First-principles data

| Compound | Space group | System | Functional | Remark | Result |
|---|---|---|---|---|---|
| wurtzite AlN | P63mc | Hf on Al's site next to Ti on Al's site, charge +1, spin 1/2, about Cs symmetry, nucleus: Al with 4 N at 1.86 to 1.89 Å, 3.24 Å from the atom with the most spin, mean of 2 alike | r²SCAN on HSE06 geometries | - | ²⁷Al quadrupolar coupling constant -3.16 MHz; spin density integrated over the atom's Voronoi cell 0.005 electrons |
| amorphous In-Zn-O with In:Zn = 1:2 | - | Zn atom (bonded to 4 O at 1.95 to 2.02 Å) (the higher in coupling of 2 such), quenched structure 7, no defects | DFT (r2SCAN) | such values missed their lab check; a learned potential made the glass | ⁶⁷Zn quadrupolar coupling constant C_Q 9.5 MHz; EFG asymmetry parameter η 0.67 |